compound  case  functional  result
surface step NH₃* + Br* → NH₂* + HBr* on an Mo(110) slab carrying 3.6 preadsorbed Br atoms per nm²  supercell area of 1.12 nm²  rev-vdW-DF2  stretched N-H bond length in the TS geometry (bond breaking) 2.31 angstrom; forming H-Br bond distance at the TS 1.49 angstrom; imaginary frequency of the transition state (magnitude, rigid slab) 73 cm^-1; net Bader charge of the adsorbate at the transition state -0.54 e; ZPE(TS) − ZPE(reactant state) -0.17 eV
Mo(NH₃)(OH)* dissociation to Mo(NH₂)(OH)* and H* on the Mo/N termination of β-Mo₂N(001)  -  rev-vdW-DF2  stretched N-H bond length in the TS geometry (bond breaking) 1.33 angstrom; imaginary frequency of the transition state (magnitude, rigid slab) 1117 cm^-1; net Bader charge of the adsorbate at the transition state -0.34 e; ZPE(TS) − ZPE(reactant state) -0.17 eV
the reaction 2 NH2* → NH3* + NH* on N-terminated ε-TaN(10-11)  -  rev-vdW-DF2  stretched N-H bond length in the TS geometry (bond breaking) 1.34 angstrom; forming H-N bond distance at the TS 1.35 angstrom; imaginary frequency of the transition state (magnitude, rigid slab) 1440 cm^-1; net Bader charge of the adsorbate at the transition state -1.07 e; ZPE(TS) − ZPE(reactant state) -0.14 eV
the reaction NHNH* → NHN* + H* on Rh(111)  -  rev-vdW-DF2  stretched N-H bond length in the TS geometry (bond breaking) 1.46 angstrom; imaginary frequency of the transition state (magnitude, rigid slab) 1095 cm^-1; net Bader charge of the adsorbate at the transition state -0.39 e; ZPE(TS) − ZPE(reactant state) -0.20 eV
decomposition of chemisorbed or physisorbed NH₂ to surface-bound NH and H on N/Ti-terminated TiN(100)  -  rev-vdW-DF2  stretched N-H bond length in the TS geometry (bond breaking) 1.49 angstrom; imaginary frequency of the transition state (magnitude, rigid slab) 1201 cm^-1; net Bader charge of the adsorbate at the transition state -0.48 e; ZPE(TS) − ZPE(reactant state) -0.13 eV